At the transition-state theory on rev-vdW-DF2//r²SCAN+rVV10 level, the reaction CH3* → CH2* + H* (decomposition of an adsorbed fragment; the group's H moves to a surface Si atom that is two bonds from its site) at two neighbouring atoms of a step's edge (Si-CH3 and bare Si) on H-covered 4H-SiC(000-1) with bilayer steps, apart from the reacting sites (surface supercell of 2.62 nm²) (remark: r2SCAN+rVV10 missed its lab check on barriers) shows a log10[k(1100 °C)/s⁻¹] of 8.5, a log10[k(1350 °C)/s⁻¹] of 9.2 and a log10[k(1600 °C)/s⁻¹] of 9.8.
At the DD-PBE0 on HSE06 geometries level, the gallium–zinc complex (Ga_Si–Zn_Si) in diamond cubic silicon in Fd-3m (charge 0, spin 1/2, about Cs symmetry, nucleus: Si with 4 Si at 2.36 to 2.37 Å, 3.82 Å from the atom with the most spin, mean of 2 alike) (remark: probably depends on the cell's size) shows a site spin magnetisation (Voronoi-cell integration) of 0.017 electrons.